With ωB97X-D3(BJ), we obtain for gaseous CH2=NH (name: methanimine) a Hirshfeld charge summed over the atoms of the CH2 moiety of 0.13 e and a Hirshfeld charge summed over the atoms of the NH moiety of -0.13 e.